Simulation summary

Cu$_{2}$GeS$_{3}$ (copper germanium sulfide) (Imm2, no. 44), electrons as charge carriers; HSE06 with spin–orbit coupling; 900 K Seebeck coefficient when doped to 1e+18 carriers per cubic centimeter -238 μV K⁻¹; 900 K Seebeck coefficient when doped to 1e+19 carriers per cubic centimeter -394 μV K⁻¹; 900 K Seebeck coefficient when doped to 1e+20 carriers per cubic centimeter -239 μV K⁻¹; 900 K Seebeck coefficient when doped to 1e+21 carriers per cubic centimeter -84 μV K⁻¹
C$_{4}$H$_{4}$Li$_{2}$O$_{6}$ (lithium tartrate) (C222$_{1}$, no. 20); r²SCAN+rVV10; constant-volume specific heat capacity at 298 K 1.13 J/(g K)
Y$_{2}$GeTaN$_{5}$ (Cmc2$_{1}$, no. 36), valence-band holes; r²SCAN with spin–orbit coupling (remark: The undoped crystal's own electrons and holes change the coefficient by 10 μV/K or more up to 10¹⁸ per cm³ at 600 K and up to 10¹⁹ at 900 K, and the second set's often at heavier doping and lower temperature too. Those values, of which some even have their sign reversed, hang on the gap, and on giving electrons and holes the same relaxation time. r2SCAN usually makes a gap too narrow. HSE06 gives these bands a gap of 1.14 eV); (PF/τ)_max (300 K, abs(S) ≥ 100 μV/K) 4.3 ×10¹⁰ W/(m K² s)
CaAs (P-62m, no. 189), calculated at 300 K; r²SCAN+rVV10; frequency ω at which the normalized cumulative κ$_{L}$ reaches 50% 57 cm⁻¹; frequency ω at which the normalized cumulative κ$_{L}$ reaches 90% 133 cm⁻¹